Simulation summary

Formula & Space group & Case & Method & Remark & Result & experimental value \\
\hline
CS$_{2}$ & P6$_{3}$/mmc & at 1.5 GPa & LDA & - & DOS within ~0.2 eV of E$_{F}$ 0.579 states/eV per atom; enthalpy difference with respect to the P42/mnm structure 1057 meV atom⁻¹ & - \\
Ti2PtAl3 & R-3m & - & HSEsol+SOC & - & DOS within ~0.2 eV of E$_{F}$ 0.520 states/eV per atom & - \\
Nd2CuO4 & I4/mmm & - & HSE06 & doubtful: the run may have ended in a false, metastable or unconverged electronic or spin state & DOS within ~0.2 eV of E$_{F}$ 0.691 states/eV per atom; spin polarization ratio near the Fermi energy 91.44 % & - \\
potarite (PdHg) & P4/mmm & - & LDA (VWN) & - & DOS within ~0.2 eV of E$_{F}$ 0.276 states/eV per atom; average electron speed at the Fermi level 9.761 10⁵ m/s & - \\
B2 IrAl & - & (111)-plane biaxial strain: -0.75% & PBEsol & - & DOS within ~0.2 eV of E$_{F}$ 0.306 states/eV per atom; strain energy 2.300 meV atom⁻¹; mean in-plane stress (negative in compression) -3.703 GPa & - \\
InNbS$_{3}$ & P2$_{1}$/m & (100)-plane biaxial strain: -0.5% & LDA & - & DOS within ~0.2 eV of E$_{F}$ 0.215 states/eV per atom & - \\
Ag2Cu3Al5 & Cm & -2.4% biaxial strain in the (100) plane & LDA & - & DOS within ~0.2 eV of E$_{F}$ 0.226 states/eV per atom & - \\
Pt3Zn2Sn & P-3m1 & - & AM05 & - & DOS within ~0.2 eV of E$_{F}$ 0.424 states/eV per atom & - \\
Ca$_{2}$IrInO$_{6}$ & C2/m & - & WC & - & DOS within ~0.2 eV of E$_{F}$ 0.489 states/eV per atom; spin polarization ratio near the Fermi energy -72.24 %; maximum local spin moment 1.070 Bohr magnetons & - \\
UAsTe & P4/nmm & +4.5% biaxial (001) strain at constant perpendicular cell length & HSE06 & - & DOS within ~0.2 eV of E$_{F}$ 0.718 states/eV per atom; spin polarization ratio near the Fermi energy 77.56 %; maximum local spin moment 2.425 Bohr magnetons; strain energy 61.02 meV atom⁻¹; mean in-plane stress (negative in compression) 6.394 GPa & unstrained UAsTe (UGeTe type, I4/mmm): ordered moment 1.6 μB (for U) \\
Y$_{3}$Pd$_{3}$Al$_{2}$Cd & Amm2 & - & r2SCAN & - & DOS within ~0.2 eV of E$_{F}$ 0.622 states/eV per atom & - \\
Cu3Ag & Pmmn & on the lattice of Cu3In & r2SCAN+SOC & - & DOS within ~0.2 eV of E$_{F}$ 0.324 states/eV per atom & - \\
CoNi$_{4}$Au$_{3}$ & Cmmm & - & TASK & - & DOS within ~0.2 eV of E$_{F}$ 1.089 states/eV per atom; spin polarization ratio near the Fermi energy -75.48 %; maximum local spin moment 2.220 Bohr magnetons & - \\
ε-Cu$_{3}$Sn & Pmmn & -1.2% [010] uniaxial strain & WC & - & DOS within ~0.2 eV of E$_{F}$ 0.267 states/eV per atom & - \\
Nb5Cu3 & P4/mmm & - & PBEsol & - & DOS within ~0.2 eV of E$_{F}$ 0.863 states/eV per atom & - \\
Nb$_{6}$AlPb & Pm$\bar{3}$ & - & PBEsol & - & DOS within ~0.2 eV of E$_{F}$ 1.391 states/eV per atom & - \\